Calculated properties

## EuPdP (11-20) in P63/mmc, 6.2 Å slab
HSE12 results
remark: doubtful: it includes the strain energy of another functional's geometry
surface energy: 1.2 J/m²

## Ti2Ta2C3 in C2/m, (001) surface, 5.2 Å film
HSE results
remark: doubtful: it includes the strain energy of another functional's geometry
surface energy: 2.5 J/m²

## RuFeRhGa (1 1 0) in F-43m, 6.3 Å slab
GGA-PBEsol results
surface energy: 2.3 J/m²

## SrRu2GeAs (1 0 0) in I4mm, 4.2 Å slab
GGA-PBEsol results
surface energy: 1.6 J/m²

## NbRuNiAl in I-4m2, (100) surface, 4.0 Å film
HSE results
remark: doubtful: it includes the strain energy of another functional's geometry
surface energy: 2.4 J/m²

## Tl2PdHgCl6 (1 0 0) in C2/m, 10.3 Å slab
rSCAN results
remark: doubtful: it includes the strain energy of another functional's geometry
surface energy: 0.1 J/m²

## Mn4RhCo3 (1 0 0) in I4/mmm, 6.1 Å slab
HSE results
remark: doubtful: it includes the strain energy of another functional's geometry
surface energy: 1.3 J/m²

## Hf2PtAu (0 1 0) in P21/m, 8.7 Å slab
HSE results
remark: doubtful: it includes the strain energy of another functional's geometry
surface energy: 2.0 J/m²

## CrMn2Ni in Fm-3m, (110) surface, 8.0 Å film
GGA-PBEsol results
remark: doubtful
surface energy: 2.4 J/m²

## ZrAgAl (11-20) in P-6m2, 11.2 Å slab
MS-B86bl results
remark: doubtful: it includes the strain energy of another functional's geometry
surface energy: 1.6 J/m²

## Y3NiIn5 (10-10) in P-62m, 19.1 Å slab
vdW-DF-cx results
remark: doubtful: it includes the strain energy of another functional's geometry
surface energy: 1.2 J/m²

## Ti3ZnN (10-10) in P63/mmc, 19.6 Å slab
r²SCAN results
surface energy: 2.1 J/m²

## double perovskite La2ZnTiO6 (0 1 0), 5.6 Å slab
BEEF-vdW results
remark: doubtful: it includes the strain energy of another functional's geometry
surface energy: 0.9 J/m²

## SrAgCu in P-6m2, (11-20) surface, 11.2 Å film
LDA results
remark: doubtful: it includes the strain energy of another functional's geometry
surface energy: 1.1 J/m²

## Co2ZnSi (1 1 0) in Fm-3m, 3.9 Å slab
GGA-PBEsol results
surface energy: 2.0 J/m²

## β-RbCrCl3 (1 0 0) in C2/m, 18.0 Å slab
HISS results
remark: not the ground state; doubtful: it includes the strain energy of another functional's geometry
surface energy: 0.1 J/m²

## Ti3FeRh2 (1 1 0) in P4/mmm, 8.2 Å slab
LDA results
remark: doubtful: it includes the strain energy of another functional's geometry
surface energy: 2.5 J/m²

## YCuBi2 (1 0 0) in P4/nmm, 4.5 Å slab
N12 results
remark: doubtful: it includes the strain energy of another functional's geometry
surface energy: 0.6 J/m²

## LiAg3Cl4 (1 0 0) in I-42m, 14.5 Å slab
GGA-PBEsol results
surface energy: 0.2 J/m²

## V5Si (0 1 0) in Cmmm, 6.1 Å slab
MACE-MPA-0 (machine-learned potential) results
surface energy: 3.0 J/m²

## CdHg2SSe2 (1 0 0) in Cmc21, 6.4 Å slab
r2SCAN+SOC results
remark: doubtful: it includes the strain energy of another functional's geometry
surface energy: 0.2 J/m²

## CaZrV2O8 in I-4m2, (100) surface, 7.0 Å film
LDA+U results
remark: doubtful: it includes the strain energy of another functional's geometry
surface energy: 0.7 J/m²

## SrTeF6 in C2/m, (100) surface, 4.5 Å film
LDA results
remark: doubtful: it includes the strain energy of another functional's geometry
surface energy: 0.4 J/m²

## Cd2HgS2Se (1 0 0) in Cmc21, 12.6 Å slab
LDA results
remark: doubtful: it includes the strain energy of another functional's geometry
surface energy: 0.5 J/m²

## MgIr2In (1 1 0) in Fm-3m, 8.9 Å slab
r²SCAN results
surface energy: 1.8 J/m²

## Ca2In in Pnma, (010) surface, 5.3 Å film
rev-vdW-DF2 results
remark: doubtful: it includes the strain energy of another functional's geometry
surface energy: 0.6 J/m²

## KTlO (0 1 0) in C2/m, 7.2 Å slab
LDA results
remark: doubtful: it includes the strain energy of another functional's geometry
surface energy: 0.4 J/m²

## Ta2Mo in P-3m1, (11-20) surface, 9.1 Å film
r²SCAN results
surface energy: 2.7 J/m²

## WMo in P4/nmm, (100) surface, 8.9 Å film
N12 results
remark: doubtful: it includes the strain energy of another functional's geometry
surface energy: 3.4 J/m²

## SrIr4Ga2Ge4 in I-42m, (001) surface, 13.4 Å film
LDA results
remark: doubtful: it includes the strain energy of another functional's geometry
surface energy: 2.0 J/m²

## TiSi2C3 (11-20) in P3m1, 4.7 Å slab
r2SCAN+rVV10 results
surface energy: 2.8 J/m²

## BaPdGe (0 0 1) in P213, 6.7 Å slab
HSE results
remark: doubtful: it includes the strain energy of another functional's geometry
surface energy: 0.8 J/m²